DFT results

tetragonal Cu5O4 (#127) by r²SCAN+U -> formation energy from the elements -0.70 eV per atom
Mg3Ga2O4 (P-3m1) by DFT (r2SCAN) -> formation energy from the elements -2.31 eV per atom
monoclinic BiAuTeSe (#8) by r²SCAN+rVV10 -> formation energy from the elements -0.11 eV per atom
tetragonal Ag2ZrGa (#139) by DFT (r2SCAN) -> formation energy from the elements -0.12 eV per atom
monoclinic CaCSbF (#12) by DFT (r2SCAN) -> formation energy from the elements -1.51 eV per atom
Zn2B6Sb5 (C2/m), no spin by r²SCAN+rVV10 -> formation energy from the elements 0.01 eV per atom
orthorhombic bismuth indate (#55) by DFT (r2SCAN) -> formation energy from the elements -1.51 eV per atom
cubic NiMnTe (#216) by DFT (r2SCAN) -> formation energy from the elements -0.33 eV per atom
monoclinic SrNiHf2O6 (#11) by r²SCAN+U -> formation energy from the elements -3.23 eV per atom
Au2Si3Bi (Pmma) by DFT (r2SCAN) -> formation energy from the elements 0.05 eV per atom
trigonal Zr3In2B4 (#164) by DFT (r2SCAN) -> formation energy from the elements -0.75 eV per atom
monoclinic NaZnBi6 (#11) by DFT (r2SCAN) -> formation energy from the elements -0.07 eV per atom
orthorhombic Mo3N4 (#58) by DFT (r2SCAN) -> formation energy from the elements -0.55 eV per atom
orthorhombic CoHf2O5 (#36) by r²SCAN+U -> formation energy from the elements -3.17 eV per atom
tetragonal LiFe4N4 (#81) by DFT (r2SCAN) -> formation energy from the elements -0.15 eV per atom
triclinic Li13Mn17O40 (#2) by r²SCAN+U -> formation energy from the elements -2.06 eV per atom
orthorhombic Sc2MoN4 (#51) by DFT (r2SCAN) -> formation energy from the elements -1.34 eV per atom
Zn7FeScO10 (R3m) by r²SCAN+U -> formation energy from the elements -1.99 eV per atom
Sr5P2O2 (Pbcm) by DFT (r2SCAN) -> formation energy from the elements -2.01 eV per atom
BiRuO4 (P2/c) by DFT (r2SCAN) -> formation energy from the elements -1.17 eV per atom
monoclinic AgBi2Te4 (#12) by r²SCAN+rVV10 -> formation energy from the elements -0.19 eV per atom
Y2SbO5 (P-1) by r²SCAN+rVV10 -> formation energy from the elements -3.09 eV per atom
Y2Cr2S5 (P2/c) by r²SCAN+rVV10 -> formation energy from the elements -1.71 eV per atom
CaTa2S6 (P-3), no spin by DFT (r2SCAN) -> formation energy from the elements -1.36 eV per atom